DFT results

Within OFR2, a neutral Ge interstitial in HfTiGe2O8 (space group Cm) (36-atom cell) (remark: doubtful: a missing or small moment may come from starting with too little spin, or none) is found to have a M<sub>tot</sub> per cell of 0.003 μB and a highest spin moment of any atom of 0.001 μB.
Within GGA-PBEsol, Ni substituting for Fe in Ba2FeTaO6 (space group Fm-3m) (1 in 4) (remark: not the ground state) is found to have a M<sub>tot</sub> per cell of 16 μB and a highest spin moment of any atom of 3.825 μB.
Within r²SCAN, the neutral V<sub>Mg</sub> defect in CaMg<sub>2</sub>S<sub>3</sub> (space group Immm) (30-atom supercell) (remark: doubtful: the moment doesn't fit the electron count, so bands are partly filled on this k-mesh) is found to have a M<sub>tot</sub> per cell of 1.482 μB and a highest spin moment of any atom of 0.229 μB.
Within GGA-PBEsol, the neutral V<sub>Si</sub> defect (site 3 of 8) in Sn<sub>3</sub>GeSi<sub>8</sub> (space group P3m1) (48-atom supercell) (remark: doubtful) is found to have a M<sub>tot</sub> per cell of 0.480 μB and a highest spin moment of any atom of 0.068 μB.
Within BLYP, a vanadium-on-tungsten substitution in tungsten dinitride (WN<sub>2</sub>) (space group Fd-3m) (25% V-doped) (remark: doubtful) is found to have a M<sub>tot</sub> per cell of 0.000 μB and a highest spin moment of any atom of 0.000 μB.
Ge substituting for V in AlVO4 (space group F-43m) (1 in 4) was studied in LDA+U (remark: doubtful), where its M<sub>tot</sub> per cell equals 0.202 μB and its highest spin moment of any atom equals 0.037 μB.
Within r2SCAN+rVV10, Bi substituting for Se (site 3 of 7) in Cd5Zn2Se7 (space group R3m) (1 in 21) is found to have a M<sub>tot</sub> per cell of 1 μB and a highest spin moment of any atom of 0.253 μB.
The Cr<sub>Zn</sub> defect in zincblende zinc(II) sulfide (space group F-43m) (1 out of 16) was studied in r²SCAN, where its M<sub>tot</sub> per cell equals 4 μB and its highest spin moment of any atom equals 3.483 μB.